{"formula": "tetragonal IrNi4 (100)", "sg": "I4/m, #87", "case": "thickness t = 8.4 Å", "xc": "optPBE-vdW", "workfunction [eV]": 5.1}
{"formula": "tetragonal Sr2AlO4 (001)", "sg": "I4/mmm, #139", "case": "thickness t = 12.4 Å", "xc": "DFT (PBEsol)", "workfunction [eV]": 4.2}
{"formula": "monoclinic LaY5Sb6 (010)", "sg": "C2/m, #12", "case": "thickness t = 13.1 Å", "xc": "HSE06 hybrid DFT", "workfunction [eV]": 4.0}
{"formula": "TiAlV2C4", "sg": "C2/m", "case": "(010) surface, 5.9 Å film", "xc": "HSE06 hybrid DFT", "workfunction [eV]": 4.2}
{"formula": "ZrReSe4", "case": "substitutional indium impurity at the rhenium site (In_Re) in a sheet, 1 out of 6", "xc": "r2SCAN meta-GGA", "workfunction [eV]": 5.6}
{"formula": "tetragonal Ag3SiTe4 (100)", "sg": "I-42m, #121", "case": "thickness t = 15.4 Å", "xc": "HSE06 hybrid DFT", "workfunction [eV]": 4.5}
{"formula": "In4Se3S", "case": "neutral In vacancy (site 3 of 8) in a sheet, 32-atom cell", "xc": "r2SCAN meta-GGA", "remark": "doubtful", "workfunction [eV]": 5.8}
{"formula": "cubic Ba2P (110)", "sg": "Fd-3m, #227", "case": "thickness t = 11.6 Å", "xc": "MS-PBEl", "workfunction [eV]": 2.0}